Within rev-vdW-DF2, tetragonal tin(II) oxide (ε_biax = +2.4% in the (001) plane, all other strains zero) is found to have a calculated minimum direct band gap of 1.956 eV. Measurements on unstrained SnO (P4/nmm) find a smallest direct gap of 2.27 eV. Within HSE06@PBE, Si2GeO6 (C222) (biaxial ε_∥ = +2%, (001) plane) is found to have a calculated minimum direct band gap of 6.764 eV. CuAu-type copper indium selenide (biaxial ε_∥ = -2%, (001) plane) was studied in r2SCAN (remark: doubtful: the gap is so narrow that the bands may be crossed or inverted), where its calculated minimum direct band gap equals 0.020 eV. As measured, unstrained CuInSe2 (chalcopyrite, I-42d) has a band gap of 0.98 eV. cesium tribromocuprate(II) (CsCuBr3) (C222_1) was studied in PBE, where its calculated minimum direct band gap equals 0.415 eV. Within HSE06@PBE, CdZnW2O8 (P2) (+1.6% uniaxial strain along [001]) is found to have a calculated minimum direct band gap of 4.694 eV. A 2D form of ordered Mo0.5W0.5S2 (+4.5% in-plane uniaxial strain perpendicular to the shortest lattice vector, other dimensions fixed) was studied in HSEsol, where its calculated minimum direct band gap equals 1.995 eV. Within HSE06@PBE, ordered GaP0.125As0.75Sb0.125 (Pmm2) (biaxial ε_∥ = -2%, (001) plane) is found to have a calculated minimum direct band gap of 1.134 eV. Within LDA, hafnium(IV) silicate (HfSiO4) (Pmmm) (P = 5 GPa) is found to have a calculated minimum direct band gap of 1.856 eV.